DFT results

r2SCAN+U gives the (11-20) facet of rhombohedral NiGa2SnO6 in R3, #146 (O-terminated, with O and O beneath, from the bulk band edges) an ionization potential (IP) of 8.16 eV. r²SCAN predicts that tetragonal perovskite SrZrO3 has a ΔEf of -3.58 eV atom⁻¹. As measured, SrZrO3 (Pnma) has a formation enthalpy of -1767.3 kJ/mol, or -3.6634 eV/atom (298 K). r2SCAN with HSE06 band edges predicts that the V_Si defect in monoclinic Cu2MgSiTeSe3 in Cm, #8 (defect formation energy minimized over growth conditions) has a defect formation energy ΔHD,q (q = +2, EF = EV) of 1.79 eV, a defect formation energy ΔHD,q (q = +1, EF = EV) of 2.41 eV, a defect formation energy ΔHD,q (q = -3, EF = EV) of 6.08 eV and a defect formation energy ΔHD,q (q = -4, EF = EV) of 8.23 eV. r2SCAN+rVV10 gives rhombohedral Li2Cd(CO3)2 in R-3, #148 a formation energy relative to the convex hull of 30 meV/atom, a cohesion energy of 5.16 eV atom⁻¹ and a D_calc of 3.70 g/cm3.